When U6C5As3 (C2/m, monoclinic) is calculated with r²SCAN, the mean atomic volume is 18.4 Å³ per atom.

We ran r²SCAN on LiCoCrF6 (P42nm) and found that its largest atom-resolved magnetic moment is 2.60 μB, its μ_0M_s is 0.00 T and its energetic preference for ferromagnetism over the lowest-lying alternative ordering is -16 meV per magnetic atom.

When Li2MnAlH6 (P2_1/c, monoclinic) is calculated with r²SCAN, the heat of formation is -0.12 eV per atom.

We ran r²SCAN on AgAlSnS4 (Imma) and found that its B0 is 79 GPa.

When Tl3TaSe4 (I-43m) is calculated with HSEsol, the total magnetic moment per atom is 0.00 Bohr magnetons per atom.

We ran PBE+U on Cr2SbO6 (P42/mnm) and found that its mass density is 5.54 g cm⁻³ and its density of states at the Fermi energy is 0.30 per eV per atom.

We ran GGA-PBE on LaMn3Rh4O12 (Im-3) and found that its total magnetic moment per atom is 0.00 Bohr magnetons per atom.

We ran r2SCAN+rVV10 on RbNb3S6 (P-62m, hexagonal) and found that its mass density is 3.77 g cm⁻³, its cohesive energy Ec is 5.36 eV per atom and its density of states at the Fermi energy is 0.53 per eV per atom.

When W3CoB4 (Pmm2, orthorhombic) is calculated with r²SCAN, the modulus of elasticity in shear is 191.8 GPa and the Young's modulus is 485 GPa.

When Cr2SbPSe6 (Pmn2_1, orthorhombic) is calculated with GGA-PBE, the mean atomic volume is 24.1 Å³ per atom.

When Ag3NbS4 (I-42m, tetragonal) is calculated with vdW-DF-cx, the mean atomic volume is 20.9 Å³ per atom.

We ran r²SCAN on YPd2Ga3 (P6/mmm) and found that its mean atomic volume is 17.3 Å³ per atom.